{"compound": "monoclinic Ga2Al6As5Sb3", "space_group": "Cm", "system": "neutral As vacancy (site 3 of 5), vs. pure elements, 48 atoms/cell", "method": "TM", "remark": "doubtful: it includes the strain energy of another functional's geometry", "formation enthalpy [eV]": 3.65}
{"compound": "tetragonal CaLa5S8", "space_group": "I-4", "system": "neutral antisite Ca on the La sublattice (site 1 of 2), 28-atom host supercell", "method": "DFT-r2SCAN", "mean density of states in a window of roughly ±0.4 eV centred on EF [states/eV per atom]": 0.481}
{"compound": "(100)-oriented tetragonal Y2AuSi2 surface", "space_group": "P4/mbm", "system": "13.6 Å thick layer", "method": "DFT-HSE06", "mean density of states in a window of roughly ±0.2 eV centred on EF [states/eV per atom]": 0.342}
{"compound": "orthorhombic CdSiAsP", "space_group": "I2_12_12_1", "system": "neutral P vacancy, 32-atom host supercell", "method": "SOGGA", "theoretical HOMO-LUMO energy gap ΔEHL [eV]": 0.000}
{"compound": "tetragonal Rh14CuAl", "space_group": "P4/mmm", "system": "neutral Rh vacancy (site 3 of 5), vs. pure elements, 32 atoms/cell", "method": "DFT-PBEsol", "formation enthalpy [eV]": 1.89}
{"compound": "L11 PtCu", "space_group": "R-3m", "system": "Al dopant on a Cu site, sublattice concentration 1/16", "method": "DFT-PBEsol", "energy of substitution [eV]": -1.82}
{"compound": "KMnF3", "space_group": "P21/m", "system": "(001) surface, 8.8 Å film", "method": "DFT-r2SCAN", "remark": "not the ground state; doubtful: it includes the strain energy of another functional's geometry", "specific surface energy [J/m2]": 0.55}
{"compound": "(110)-oriented tetragonal Hf2Au3Cu surface", "space_group": "P4mm", "system": "9.8 Å thick layer", "method": "r²SCAN+rVV10", "theoretical bandgap energy [eV]": 0.00}
{"compound": "triclinic SbBrCl3", "space_group": "P1", "system": "Te dopant on a Br site (site 1 of 2), sublattice concentration 1/6", "method": "HSE06+D3(BJ)", "theoretical HOMO-LUMO energy gap ΔEHL [eV]": 1.770, "total magnetization of the cell [μB]": 1, "maximum local spin moment [μB]": 0.394}
{"compound": "tetragonal Mo8CP3", "space_group": "P422", "method": "optB88-vdW", "remark": "doubtful: it includes the strain energy of another functional's geometry", "formation energy [eV per atom]": -0.10}
{"compound": "rhombohedral La8AsSe4S3", "space_group": "R-3m", "system": "Y dopant on a La site (next to 3 S and 3 Se), sublattice concentration 1/16", "method": "r²SCAN+SOC", "mean density of states in a window of roughly ±0.4 eV centred on EF [states/eV per atom]": 0.493}
{"compound": "(11-20)-oriented trigonal Co2PtTe6 surface", "space_group": "P-31m", "system": "10.0 Å thick layer", "method": "EV93", "mean density of states in a window of roughly ±0.2 eV centred on EF [states/eV per atom]": 0.759}
{"compound": "(001)-oriented triclinic BaNi3Ga2 surface", "space_group": "P-1", "system": "13.9 Å thick layer", "method": "DFT-HSE06", "work function Φ [eV]": 3.02}
{"compound": "tetragonal KAuC2", "space_group": "P4_2/mmc", "method": "DFT-PBEsol", "remark": "doubtful", "hole effective mass (harmonic mean over directions) [m_0]": 0.640}
{"compound": "tetragonal platinum monoboride (PtB)", "space_group": "I4/mmm", "method": "DFT-r2SCAN", "formation energy [eV per atom]": -0.23}
{"compound": "monoclinic ordered PbS0.5Se0.5", "space_group": "Cm", "method": "MACE-MPA-0 (machine-learned potential)", "bulk elastic modulus [GPa]": 41}